With r²SCAN+U, we obtain for MnVO₃(AsO₄) (P1, #1) (element: Mg) a mean binding energy of Mg in the voids of 6.65 eV per atom, a mean voltage on filling with Mg of 3.32 V, a swelling on filling with Mg of 12.8 %, an energy above rivals once filled with Mg of -1 meV per atom and a mean voltage of filling it with Mg of 3.32 V.